Simulation summary

MS1 gives tetragonal Br5NiTl2 (I4mm) a magnetic moment of 0.1 Bohr magnetons per atom.
r2SCAN meta-GGA predicts that orthorhombic AgAl2Co4Cu (Cmmm) (+4.5% equibiaxial strain in (001), other strain components zero) has a DOS within ~0.2 eV of E_F of 0.415 states/eV per atom, a spin polarisation near the Fermi level of -17.87 %, a largest single-site spin moment (m_max) of 1.722 Bohr magnetons, a strain energy of 50.43 meV per atom and a ⟨σ_∥⟩ (tension positive) of 12.70 GPa.
HSE06 hybrid DFT gives tetragonal Hg4MgSTe4 (I-4m2) (under biaxial strain of -0.75% in the (001) plane) a V/N of 33 Å^3/atom.
PET-MAD-S 1.6 (machine-learned potential) gives c-Hf3N4 (under uniaxial strain of +1.5% in the [110] direction) a strain energy of 1.410 meV per atom and a longitudinal stress in uniaxial tension (+) or compression (−) of 2.665 GPa.
AM05+U predicts that trigonal HfNb2O8Sr (P-3m1) has a calculated smallest direct gap of 4.240 eV.
HSE06 hybrid DFT predicts that tetragonal AuNb7 (P4/mmm) (P = 8 GPa) has a wavenumber of the lowest-lying optical phonon at the Brillouin zone centre (negative if imaginary) of 104.7 cm^-1.
DFT (PBEsol) gives MgHgS2 (I-42d) a c33 of 73.77 GPa, a c44 of 24.90 GPa, a Poisson's ratio (Voigt–Reuss–Hill average) of 0.370, a longitudinal acoustic velocity (polycrystalline average) of 4.008 km s⁻¹, a transverse sound velocity v_t of the polycrystalline aggregate of 1.823 km s⁻¹ and a Θ_D (elastic) of 212.5 K.
optB88-vdW gives orthorhombic MgO4Sn3 (Pmm2) a reciprocal of the direction-averaged inverse hole effective mass of 0.628 m_0.
DFT (PBEsol) predicts that monoclinic As2In6P3Sb (Cm) (remark: without LO-TO splitting) has an ω_max(Γ) of 314 cm^-1.
DFT (PBEsol) gives hexagonal Au3Mo (P6_3/mmc) a calculated E_gap of 0.0 eV.
r2SCAN meta-GGA predicts that cubic AlBaO6SrTa (F-43m) (remark: doubtful: two programs disagree under PBEsol) has an isotropic average of the lattice thermal conductivity tensor at 300 K of 7.613 W/m·K and a direction-averaged lattice contribution to the thermal conductivity at 300 K with every element isotopically pure of 7.633 W/m·K.
HSE06 hybrid DFT predicts that Sr2LaBiO6 (R-3) (on the lattice of Ca2LaBiO6) (remark: without LO-TO splitting) has an ω_max(Γ) of 708 cm^-1.
PET-MAD-S 1.6 (machine-learned potential) predicts that orthorhombic B2GaP3 (Imm2) (remark: doubtful) has an isotropic average of the lattice thermal conductivity tensor at 300 K of 91.43 W/m·K and a direction-averaged lattice contribution to the thermal conductivity at 300 K with every element isotopically pure of 97.26 W/m·K.
MACE-MPA-0 (machine-learned potential) gives Ca2Pd2Sn (Immm) a wavenumber of the lowest-lying optical phonon at the Brillouin zone centre (negative if imaginary) of 49.92 cm^-1.
PET-OMAD-S (machine-learned potential) predicts that hexagonal CHfSZr (P-6m2) (remark: without LO-TO splitting) has an ω_max(Γ) of 590 cm^-1.
HSE06 hybrid DFT gives orthorhombic Cl3CsLi2 (Immm) (lattice fixed to that of Li2TlCl3) (remark: without LO-TO splitting) an ω_max(Γ) of 365 cm^-1.
r2SCAN meta-GGA predicts that tetragonal CuIn3P2Se2 (P-4m2) (remark: without LO-TO splitting) has an ω_max(Γ) of 329 cm^-1.
PET-OMat-S (machine-learned potential) gives tetragonal AgAlCu2 (I-4m2) (remark: without LO-TO splitting) an ω_max(Γ) of 250 cm^-1.
MACE-MPA-0+D3(BJ) (machine-learned potential) gives tetragonal CdSe2Zn (I-42d) a formation energy from the elements of -0.6 eV atom⁻¹.
LAK gives tetragonal FeLaMnSn2 (I-4m2) (remark: not the ground state) a DOS within ~0.2 eV of E_F of 0.528 states/eV per atom, a spin polarisation near the Fermi level of -52.58 % and a largest single-site spin moment (m_max) of 3.940 Bohr magnetons.
AM05 gives tetragonal CHf3N2Zr (I4mm) a DOS within ~0.2 eV of E_F of 0.482 states/eV per atom.
r2SCAN meta-GGA gives trigonal AgAlS2 (P3m1) (under biaxial strain of -0.5% in the (10-10) plane) a strain energy of 0.505 meV per atom and a ⟨σ_∥⟩ (tension positive) of -0.887 GPa.
HSE06 hybrid DFT gives monoclinic Ge4Mg2S3Se3 (Cm) a wavenumber of the lowest-lying optical phonon at the Brillouin zone centre (negative if imaginary) of -54.98 cm^-1.
r²SCANh predicts that tetragonal CdCsNaTe2 (I-4m2) has a calculated E_gap of 2.1 eV.